Calculated properties

Compound & Symmetry & System & measured & Functional & Theoretical electronic band gap [eV] \\
\hline
CuAgTi & I4mm & constrained to the ZrAgCu lattice & - & BEEF-vdW & 0.0 \\
Sc₄AsTe₃ & Cmmm & - & - & DFT-LDA & 0.0 \\
RhY₂Si & Amm2 & - & - & GGA-PBEsol & 0.0 \\
PdMoNb & P4/nmm & under biaxial strain of +1% in the (001) plane & - & HSE & 0.0 \\
SnAlMg₄ & P4/mmm & - & - & HSE & 0.0 \\
LiTiRuBi & F-43m & on the lattice of LiTiRuSb & - & optPBE-vdW & 0.9 \\
ordered Si₀.₄Ge₀.₆ & R-3m & - & Si0.4Ge0.6 (alloy, amorphous): optical gap = 1.41 eV (film, hydrogenated alloy) & HISS & 1.2 \\
HfGa₂MgO₆ & R3 & uniaxially strained by +1.2% along [11-20] & - & r²SCAN & 4.4 \\